Computed values

compound & case & functional & nearest surface Ir distance from adsorbate H [Å] \\
\hline
atomic H adsorbed on Ir(111) precovered with 2.5 (MeCp) per nm² & 1.61 nm² cell & rev-vdW-DF2 & 1.60 \\